We ran r²SCAN+rVV10 on N2H4 adsorbed on bare rutile SnO2(110) (coverage 0.78 per nm², intact) and found that its minimum N-Sn distance between adsorbate N and surface Sn is 2.36 Å, its minimum H-bond length, adsorbate N-H···O (H···acceptor distance) is 1.86 Å, its largest change in d(N–N) from the free to the adsorbed molecule is 0.039 Å and its largest change in N-H bond length on adsorption is 0.034 Å.